Computed values

compound, space group, functional, DOS within ~0.4 eV of EF [states/eV per atom]
Sr2MgAlIn2, Cm, r²SCAN+SOC, 0.393